Calculations on a short-circuited Mo(110)/ZrO2(001)/Mo(110) capacitor with a polar Pca2_1 film (8 cation planes thick, bcc Mo strained to fit the film, abrupt single-domain model, polarization counted from cubic fluorite, with 1/2 N added for each outermost cation at its top interface) with TASK on r²SCAN+rVV10 geometries (remark: not checked against measurements) yield an interface-averaged electron Schottky barrier in the up-polarized state minus that in the down-polarized state of -0.44 eV. Calculations on a shorted capacitor of wurtzite Al0.67Sc0.33N (0001) between Mo(110) electrodes (8 cation planes thick, ordered alloy with zigzag chains of the rarer cation, bcc Mo strained to fit the film, single domain, with Ti in place of the metal of the electrode's first plane at its top interface) with RPBE on r²SCAN+rVV10 geometries (remark: not checked against measurements; an interface reacted) yield an interface-averaged electron Schottky barrier in the up-polarized state minus that in the down-polarized state of -0.04 eV. With LDA on r²SCAN+rVV10 geometries, we obtain for a wurtzite-phase Al0.67Sc0.33N (0001) layer between two grounded Ti-terminated TiN (111) contacts (8 cation planes thick, ordered alloy with zigzag chains of the rarer cation, rock-salt TiN strained to fit the film, single domain, with 1/3 F added for each outermost cation at its top interface) (remark: not checked against measurements; the electrode is strained by up to 5.6%; an interface reacted; a band edge is near the Fermi level in r2SCAN+rVV10, so carriers may spill into the film) an interface-averaged electron Schottky barrier in the up-polarized state minus that in the down-polarized state of -0.10 eV. Calculations on a parallel-plate capacitor of wurtzite-type Al0.67Sc0.33N(0001) with both Pt(111) plates grounded (8 cation planes thick, ordered alloy with zigzag chains of the rarer cation, fcc Pt strained to fit the film, abrupt single-domain model, with Ta in place of the metal of the electrode's first plane at its top interface) with r²SCAN+rVV10 (remark: not checked against measurements; an electrode reconstructed) yield an interface-averaged electron Schottky barrier in the up-polarized state minus that in the down-polarized state of 0.31 eV, an energy asymmetry between the polar states, E(P_up) − E(P_down) of 2.34 J m-2 and a top-electrode voltage needed to cancel the built-in energy bias between the two polarities, to first order of -1.04 V.